When graphene-adsorbed H₂O (free-standing sheet, no substrate) (coverage 0.77 per nm², intact) is calculated with r2SCAN+rVV10, the shortest nonbonded distance from adsorbate H to surface C is 2.51 Å and the largest change in O-H bond length on adsorption is 0.002 Å.